Simulation summary

wurtzite AlN [P63mc], Mg on Al's site next to Zr on Al's site, charge 0, atom: Mg with 4 N at 1.99 to 2.07 Å, part of the defect by r²SCAN ΔSCF (remark: such values missed their lab check, which had only other elements; the frozen core may make Mg's shifts 10 to 20% too large) → Mg 2p core-level shift with respect to Mg_Al in the -1 charge state 0.60 eV, initial-state Mg 2p binding-energy shift with respect to the Mg_Al defect with charge -1 0.63 eV, final-state component of the Mg 2p CLS (vs. Mg_Al with q = -1) -0.03 eV
m-ZrO₂, pair made of substitutional magnesium on the zirconium site and substitutional carbon on the oxygen site, charge -2, on the O site with 3 Zr at 2.05 to 2.16 Å, atom: Mg with 6 O at 2.03 to 2.32 Å, part of the defect by r²SCAN ΔSCF (remark: such values missed their lab check, which had only other elements; the frozen core may make Mg's shifts 10 to 20% too large) → Mg 2p core-level shift with respect to Mg_Zr in the -2 charge state 0.11 eV, initial-state Mg 2p binding-energy shift with respect to the Mg_Zr defect with charge -2 0.15 eV, final-state component of the Mg 2p CLS (vs. Mg_Zr with q = -2) -0.04 eV
monoclinic HfO₂ [#14], pair made of substitutional tin on the hafnium site and substitutional magnesium on the hafnium site, charge -2, atom: Mg with 7 O at 2.01 to 2.51 Å, part of the defect by PBEsol ΔSCF on r²SCAN geometries (remark: such values missed their lab check, which had only other elements; the frozen core may make Mg's shifts 10 to 20% too large) → Mg 2p core-level shift with respect to Mg_Hf in the -2 charge state 0.01 eV
zinc blende GaAs, pair made of substitutional tin on the gallium site and substitutional magnesium on the gallium site, charge 0, atom: Mg with 4 As at 2.53 to 2.55 Å, part of the defect by r²SCAN ΔSCF (remark: such values missed their lab check, which had only other elements; one k-point can split like atoms by about 0.3 eV; the frozen core may make Mg's shifts 10 to 20% too large) → Mg 2p core-level shift with respect to Mg_Ga in the -1 charge state 0.27 eV, initial-state Mg 2p binding-energy shift with respect to the Mg_Ga defect with charge -1 0.27 eV, final-state component of the Mg 2p CLS (vs. Mg_Ga with q = -1) 0.00 eV
wurtzite GaN [#186], pair made of substitutional magnesium on the gallium site and substitutional indium on the gallium site, charge -1, atom: Mg with 4 N at 2.02 to 2.04 Å, part of the defect by r²SCAN ΔSCF (remark: such values missed their lab check, which had only other elements; the frozen core may make Mg's shifts 10 to 20% too large) → Mg 2p core-level shift with respect to Mg_Ga in the -1 charge state -0.04 eV, initial-state Mg 2p binding-energy shift with respect to the Mg_Ga defect with charge -1 -0.03 eV, final-state component of the Mg 2p CLS (vs. Mg_Ga with q = -1) -0.01 eV
diamond (C), pair made of magnesium at a substitutional site and germanium at a substitutional site, charge 0, atom: Mg with 9 C at 1.83 to 2.12 Å and 1 Ge at 2.22 Å, part of the defect by PBEsol ΔSCF on r²SCAN geometries (remark: such values missed their lab check, which had only other elements; one k-point can split like atoms by about 0.3 eV; the frozen core may make Mg's shifts 10 to 20% too large) → Mg 2p core-level shift with respect to Mg_C in the -2 charge state 4.55 eV
cubic GaP, pair made of substitutional oxygen on the phosphorus site and substitutional magnesium on the gallium site, charge 0, atom: Mg with 1 O at 2.10 Å and 3 P at 2.52 Å, part of the defect by PBEsol ΔSCF on r²SCAN geometries (remark: such values missed their lab check, which had only other elements; one k-point can split like atoms by about 0.3 eV; the frozen core may make Mg's shifts 10 to 20% too large) → Mg 2p core-level shift with respect to Mg_Ga in the -1 charge state 1.23 eV